La₃YSe₆ (space group P2₁/c)
functional: r2SCAN+rVV10
field gradient Vzz (Y): -3.37 ×10²¹ V/m²
field gradient's asymmetry (Y): 0.26